Computed values

Calculations on Ca4P2O (110) covered by As2O5 (100) with r2SCAN+rVV10 yield an ideal work of separation of 2.19 J/m^2, a smallest cross-interface atomic separation of 2.20 angstrom and an interface dipole potential of 3.40 eV.

With HSE06 + SOC, we obtain for In0.0625Ga0.9375As/AlAs0.75Sb0.25 on GaAs(001) a conduction band lineup (second layer measured from the first layer) of 0.104 eV, a valence band lineup (first layer measured from the second layer) of 0.110 eV, a calculated bandgap of the first layer of 1.19 eV and a calculated bandgap of the second layer of 1.41 eV.